With AM05, we obtain for Ni2Ti3 (P4/mmm, No. 123) a near-Fermi-level density of states (DOS, window half-width ≈ 0.2 eV) of 1.256 states/eV per atom.
Calculations on the (10-10) facet of Mn2Rh3Sb (P-3m1, No. 164) (thickness t = 11.3 Å) with HSE yield a near-Fermi-level density of states (DOS, window half-width ≈ 0.2 eV) of 0.286 states/eV per atom, a spin polarisation near the Fermi level of -5.91 % and a maximum atom-resolved spin moment of 4.428 Bohr magnetons.
Calculations on the (110) surface of Li2PtAl (F-43m) (6.4 Å film) with HSE12s yield a near-Fermi-level density of states (DOS, window half-width ≈ 0.2 eV) of 0.362 states/eV per atom.
Calculations on the (100) facet of Ca2Cu9Sc (C2/m, No. 12) (thickness t = 8.2 Å) with GGA-PBEsol yield a near-Fermi-level density of states (DOS, window half-width ≈ 0.2 eV) of 0.520 states/eV per atom.
With LDA, we obtain for the (001) facet of Nb5PdRu6 (Immm, No. 71) (thickness t = 6.4 Å) a near-Fermi-level density of states (DOS, window half-width ≈ 0.2 eV) of 1.069 states/eV per atom.
With HSE, we obtain for the (101) surface of δ′-Ti2N (I41/amd) (14.9 Å film) a near-Fermi-level density of states (DOS, window half-width ≈ 0.2 eV) of 0.418 states/eV per atom.
Calculations on the (101) facet of FePt2 (I4/mmm, No. 139) (thickness t = 13.2 Å) with MS1 yield a near-Fermi-level density of states (DOS, window half-width ≈ 0.2 eV) of 0.635 states/eV per atom, a spin polarisation near the Fermi level of -26.36 % and a maximum atom-resolved spin moment of 3.323 Bohr magnetons.
Calculations on an atomically thin sheet of MoReS3Se (P2/m, No. 10) (3-layer-thick film) with r²SCAN yield a near-Fermi-level density of states (DOS, window half-width ≈ 0.2 eV) of 0.485 states/eV per atom.
Calculations on Cu6NiPt (C2/m, No. 12) with GGA-PBEsol yield a near-Fermi-level density of states (DOS, window half-width ≈ 0.2 eV) of 0.421 states/eV per atom, a Hill shear modulus of 61.02 GPa, an E_VRH of 165.4 GPa, a ν_VRH of 0.355, a polycrystalline longitudinal sound velocity of 4.915 km/s and a transverse wave speed c_T in a polycrystalline solid of 2.329 km/s.
With HISS, we obtain for the (11-20) facet of Ga4MgSr (P-6m2, No. 187) (thickness t = 11.0 Å) a near-Fermi-level density of states (DOS, window half-width ≈ 0.2 eV) of 0.384 states/eV per atom.
With rMS-RPBEl, we obtain for a thin (101)-oriented layer of Au4Fe (around 8 Å thick, {551} surface in the parent cubic setting) a near-Fermi-level density of states (DOS, window half-width ≈ 0.2 eV) of 0.479 states/eV per atom, a spin polarisation near the Fermi level of -29.38 % and a maximum atom-resolved spin moment of 3.160 Bohr magnetons.
Calculations on the (110) surface of Au5Ag4Al (P4/mmm) (8.3 Å film) with GGA-PBEsol (remark: doubtful) yield a near-Fermi-level density of states (DOS, window half-width ≈ 0.2 eV) of 0.275 states/eV per atom.
With HSE, we obtain for the (101) facet of La4NiPd (P4/mcc, No. 124) (thickness t = 7.1 Å) a near-Fermi-level density of states (DOS, window half-width ≈ 0.2 eV) of 0.734 states/eV per atom.
Calculations on the (11-20) facet of AuSiY (P63mc, No. 186) (thickness t = 10.6 Å) with HISS+SOC yield a near-Fermi-level density of states (DOS, window half-width ≈ 0.2 eV) of 0.210 states/eV per atom.
With HSE, we obtain for the (10-11) facet of europium (Eu) (P63/mmc, No. 194) (thickness t = 11.6 Å) a near-Fermi-level density of states (DOS, window half-width ≈ 0.2 eV) of 1.055 states/eV per atom, a spin polarisation near the Fermi level of 24.04 % and a maximum atom-resolved spin moment of 7.526 Bohr magnetons.
With GGA-PBEsol, we obtain for the (010) facet of Si3Ti2V (Amm2, No. 38) (thickness t = 5.6 Å) a near-Fermi-level density of states (DOS, window half-width ≈ 0.2 eV) of 0.771 states/eV per atom.